{"formula": "(110)-oriented InP surface", "case": "12.6 Å slab", "xc": "GGA-PBE", "mean distance to the nearest neighbour [Å]": 2.558, "distance between the film's outermost nuclei [Å]": 11.00, "shortest distance between two atoms [Å]": 2.539}
{"formula": "rammelsbergite (NiAs2)", "sg": "Pnnm, #58", "case": "(100) surface plane, 4.7 Å slab", "xc": "GGA-PBEsol", "mean distance to the nearest neighbour [Å]": 2.243, "distance between the film's outermost nuclei [Å]": 4.112, "shortest distance between two atoms [Å]": 2.229}
{"formula": "AlIr", "sg": "R-3m", "case": "(11-20) surface, 5.6 Å film", "xc": "LDA", "mean distance to the nearest neighbour [Å]": 2.509, "distance between the film's outermost nuclei [Å]": 4.396, "shortest distance between two atoms [Å]": 2.474}
{"formula": "(100)-oriented In3NAs2 surface", "sg": "Imm2, #44", "case": "8.1 Å slab", "xc": "GGA-PBEsol", "mean distance to the nearest neighbour [Å]": 2.289, "distance between the film's outermost nuclei [Å]": 6.963, "shortest distance between two atoms [Å]": 2.075}
{"formula": "(110)-oriented HfZr2N3 surface", "sg": "I4/mmm, #139", "case": "6.8 Å slab", "xc": "GGA-PBEsol", "mean distance to the nearest neighbour [Å]": 2.193, "distance between the film's outermost nuclei [Å]": 4.735, "shortest distance between two atoms [Å]": 2.118}
{"formula": "(001)-oriented IrCoSi2 surface", "sg": "P21, #4", "case": "4.6 Å slab", "xc": "GGA-PBEsol", "mean distance to the nearest neighbour [Å]": 2.314, "distance between the film's outermost nuclei [Å]": 2.858, "shortest distance between two atoms [Å]": 2.268}
{"formula": "orthorhombic NiGe", "sg": "Pnma", "case": "(010) surface, 6.8 Å film", "xc": "LDA", "mean distance to the nearest neighbour [Å]": 2.297, "distance between the film's outermost nuclei [Å]": 5.133, "shortest distance between two atoms [Å]": 2.286}
{"formula": "(010)-oriented Hf3C2N surface", "sg": "Immm, #71", "case": "6.8 Å slab", "xc": "GGA-PBEsol", "mean distance to the nearest neighbour [Å]": 2.231, "distance between the film's outermost nuclei [Å]": 4.610, "shortest distance between two atoms [Å]": 2.180}
{"formula": "(100)-oriented epsilon-Ag3Sn surface", "case": "7.2 Å slab", "xc": "GGA-PBEsol", "mean distance to the nearest neighbour [Å]": 2.911, "distance between the film's outermost nuclei [Å]": 5.010, "shortest distance between two atoms [Å]": 2.859}
{"formula": "Hf2Si", "case": "(101) film, about 10 Å thick, with Ge for the outermost Si", "xc": "LDA", "mean distance to the nearest neighbour [Å]": 2.682, "height between the outermost atoms [Å]": 8.473, "distance from a replaced site to the nearest atom of the rest of the film [Å]": 2.703}
{"formula": "(001)-oriented CoNi2Si6 surface", "sg": "Immm, #71", "case": "17.0 Å slab", "xc": "GGA-PBEsol", "mean distance to the nearest neighbour [Å]": 2.300, "distance between the film's outermost nuclei [Å]": 15.16, "shortest distance between two atoms [Å]": 2.250}
{"formula": "(100)-oriented VMnP surface", "sg": "P4/nmm, #129", "case": "6.9 Å slab", "xc": "GGA-PBE", "remark": "doubtful", "mean distance to the nearest neighbour [Å]": 2.348, "distance between the film's outermost nuclei [Å]": 5.588, "shortest distance between two atoms [Å]": 2.305}
{"formula": "HfTiSi4", "sg": "Amm2", "case": "(010) surface, 3.6 Å film", "xc": "GGA-PBEsol", "mean distance to the nearest neighbour [Å]": 2.440, "distance between the film's outermost nuclei [Å]": 2.769, "shortest distance between two atoms [Å]": 2.362}
{"formula": "(100)-oriented Lu2Al2GeSi surface", "sg": "Imm2, #44", "case": "5.9 Å slab", "xc": "GGA-PBEsol", "remark": "doubtful: the cell's symmetry or starting geometry may have kept it from a lower structure", "mean distance to the nearest neighbour [Å]": 2.626, "distance between the film's outermost nuclei [Å]": 4.772, "shortest distance between two atoms [Å]": 2.423}
{"formula": "(010)-oriented FeNiB2 surface", "sg": "Pmc21, #26", "case": "7.8 Å slab", "xc": "GGA-PBEsol", "mean distance to the nearest neighbour [Å]": 1.906, "distance between the film's outermost nuclei [Å]": 6.644, "shortest distance between two atoms [Å]": 1.694}
{"formula": "(010)-oriented Hg2Zn3S4Se surface", "sg": "Imm2, #44", "case": "7.9 Å slab", "xc": "GGA-PBEsol", "mean distance to the nearest neighbour [Å]": 2.341, "distance between the film's outermost nuclei [Å]": 6.446, "shortest distance between two atoms [Å]": 2.269}
{"formula": "CuSnO2", "sg": "P4mm, #99", "case": "2D sheet, 3 ML", "xc": "rev-vdW-DF2", "mean distance to the nearest neighbour [Å]": 2.021, "height between the outermost atoms [Å]": 10.53, "mean spacing of the layers [Å]": 4.483}
{"formula": "Na2LiGa3S3Se3", "sg": "P31m", "case": "(10-10) surface, 5.6 Å film", "xc": "GGA-PBE", "remark": "doubtful: the cells may differ in a second way, such as a distortion that only some of them made, so their differences needn't come from the stated change", "mean distance to the nearest neighbour [Å]": 2.419, "distance between the film's outermost nuclei [Å]": 5.162, "shortest distance between two atoms [Å]": 2.201}
{"formula": "TiIrO4", "sg": "Cmmm", "case": "(010) surface, 6.5 Å film", "xc": "GGA-PBE", "mean distance to the nearest neighbour [Å]": 1.918, "distance between the film's outermost nuclei [Å]": 5.975, "shortest distance between two atoms [Å]": 1.816}
{"formula": "(110)-oriented B2 FeAl surface", "case": "16.3 Å slab", "xc": "GGA-PBE", "mean distance to the nearest neighbour [Å]": 2.479, "distance between the film's outermost nuclei [Å]": 14.87, "shortest distance between two atoms [Å]": 2.420}
{"formula": "(11-20)-oriented RbScO2 surface", "sg": "R-3m, #166", "case": "9.6 Å slab", "xc": "LDA", "mean distance to the nearest neighbour [Å]": 2.189, "distance between the film's outermost nuclei [Å]": 8.978, "shortest distance between two atoms [Å]": 1.948}
{"formula": "(11-20)-oriented CoCuSi4 surface", "sg": "R-3m, #166", "case": "3.8 Å slab", "xc": "GGA-PBEsol", "mean distance to the nearest neighbour [Å]": 2.308, "distance between the film's outermost nuclei [Å]": 2.301, "shortest distance between two atoms [Å]": 2.283}
{"formula": "(11-20)-oriented ω-Ti surface", "case": "6.9 Å slab", "xc": "GGA-PBE", "mean distance to the nearest neighbour [Å]": 2.662, "distance between the film's outermost nuclei [Å]": 4.453, "shortest distance between two atoms [Å]": 2.577}
{"formula": "HfTiO4", "sg": "P-421m", "case": "(100) surface, 7.1 Å film", "xc": "GGA-PBE", "mean distance to the nearest neighbour [Å]": 1.918, "distance between the film's outermost nuclei [Å]": 6.780, "shortest distance between two atoms [Å]": 1.808}
{"formula": "(110)-oriented ZrTiSi4 surface", "sg": "F222, #22", "case": "8.5 Å slab", "xc": "GGA-PBEsol", "mean distance to the nearest neighbour [Å]": 2.538, "distance between the film's outermost nuclei [Å]": 7.579, "shortest distance between two atoms [Å]": 2.452}
{"formula": "AlN", "case": "(110)-oriented slab, ca. 9 Å thick, outermost aluminum exchanged for indium", "xc": "GGA-PBEsol", "mean distance to the nearest neighbour [Å]": 2.003, "height between the outermost atoms [Å]": 7.758, "distance from a replaced site to the nearest atom of the rest of the film [Å]": 2.050}
{"formula": "(11-20)-oriented FeCo2 surface", "sg": "P-3m1, #164", "case": "6.2 Å slab", "xc": "GGA-PBEsol", "mean distance to the nearest neighbour [Å]": 2.379, "distance between the film's outermost nuclei [Å]": 4.984, "shortest distance between two atoms [Å]": 2.332}
{"formula": "Pd", "sg": "Fm-3m", "case": "(110) surface, 8.4 Å film", "xc": "GGA-PBE", "mean distance to the nearest neighbour [Å]": 2.720, "distance between the film's outermost nuclei [Å]": 6.810, "shortest distance between two atoms [Å]": 2.716}
{"formula": "(001)-oriented wolframite-type ScTaO4 surface", "case": "7.7 Å slab", "xc": "GGA-PBEsol", "mean distance to the nearest neighbour [Å]": 1.924, "distance between the film's outermost nuclei [Å]": 6.755, "shortest distance between two atoms [Å]": 1.844}
{"formula": "PbBi", "sg": "P4/mmm", "case": "(110) surface, 5.0 Å film", "xc": "GGA-PBE", "mean distance to the nearest neighbour [Å]": 3.236, "distance between the film's outermost nuclei [Å]": 2.197, "shortest distance between two atoms [Å]": 3.162}
{"formula": "tetradymite (Bi2Te2S)", "sg": "R-3m", "case": "sheet, 1 layer", "xc": "r2SCAN+D3(BJ)", "mean distance to the nearest neighbour [Å]": 3.016, "height between the outermost atoms [Å]": 7.047, "lattice constant a [Å]": 4.244}
{"formula": "(11-20)-oriented wurtzite AlAs surface", "case": "10.0 Å slab", "xc": "GGA-PBEsol", "mean distance to the nearest neighbour [Å]": 2.436, "distance between the film's outermost nuclei [Å]": 8.423, "shortest distance between two atoms [Å]": 2.403}